Computed values

rhombohedral CrZrCN (#160) by PET-OMat-S (machine-learned potential) (remark: not the ground state) => formation energy -0.72 eV per atom
monoclinic Si4CSn3 (#8) by MACE-MPA-0 (machine-learned potential) => formation energy 0.25 eV per atom
tetragonal Hf3TaMn2Au18 (#107) by DFT (PBEsol) => formation energy -0.07 eV per atom
Zr2CoGa (P21/m) by DFT (r2SCAN) => formation energy -0.45 eV per atom
monoclinic Ag4SbAs3Se4 (#6) by DFT (r2SCAN) => formation energy -0.10 eV per atom
Cd2ZnHg3S3Se3 (Cm) by DFT (r2SCAN) => formation energy -0.49 eV per atom
Ba2IrRh3Ga10 (Cm) by DFT (PBEsol) => formation energy -0.55 eV per atom
tetragonal Mg2STe (#122) by hybrid DFT (HSE06) => formation energy -1.26 eV per atom
tetragonal Na2MgSnSe4 (#82) by DFT (LDA) (remark: doubtful: it includes the strain energy of another functional's geometry) => formation energy -0.83 eV per atom
cubic K2PdH6 (#225) by LAK => formation energy -0.29 eV per atom
tetragonal Hf2SiGeO8 (#119) by revTPSS => formation energy -2.93 eV per atom
tetragonal Ta2MnCuPt12 (#139) by DFT (r2SCAN) => formation energy -0.59 eV per atom
Ba3SrSi8 (P-3m1) by WC (remark: doubtful: it includes the strain energy of another functional's geometry) => formation energy -0.43 eV per atom
hexagonal Pt3Pd (#194) by DFT (LDA) (remark: doubtful: it includes the strain energy of another functional's geometry) => formation energy 0.05 eV per atom
trigonal BaMnP2Se8 (#147) by SevenNet-l3i5 (machine-learned potential) => formation energy -0.47 eV per atom
orthorhombic TaFeCo2As2 (#26) by rMS-RPBEl (remark: doubtful: it includes the strain energy of another functional's geometry) => formation energy -0.30 eV per atom
monoclinic Sc6AlN7 (#12) by mBEEF (remark: doubtful: it includes the strain energy of another functional's geometry) => formation energy -1.93 eV per atom
trigonal CaPdSeO6 (#149) by DFT (r2SCAN) => formation energy -1.30 eV per atom
orthorhombic Ta6RhPt5 (#71) by SCAN+rVV10 (remark: doubtful: it includes the strain energy of another functional's geometry) => formation energy -0.81 eV per atom
hexagonal Ti4Co3 (#176) by SevenNet-0 (machine-learned potential) => formation energy -0.32 eV per atom
tetragonal Ba2AuSb (#123) by hybrid DFT (HSE06) => formation energy -0.94 eV per atom
tetragonal Sc4ZrRh5 (#123) by r²SCAN+SOC (remark: doubtful: it includes the strain energy of another functional's geometry) => formation energy -1.03 eV per atom
monoclinic Fe2BiSb3F16 (#8) by DFT (r2SCAN) => formation energy -2.44 eV per atom
tetragonal Fe6CoPt2Ni (#99) by hybrid DFT (HSE06) (remark: doubtful: it includes the strain energy of another functional's geometry) => formation energy -0.32 eV per atom